Calculated properties

Compound; Space group; Method; Hole mass (harmonic mean over directions) [m_e]; Shear modulus (Hill average) [GPa]; Young's modulus (Hill average) [GPa]; Elastic constant C11 [GPa]; Elastic constant C12 [GPa]
AgBr6LiSn2; R3, no. 146; PBEsol; 2.667; 4.09; 11.52; 27.34; 20.97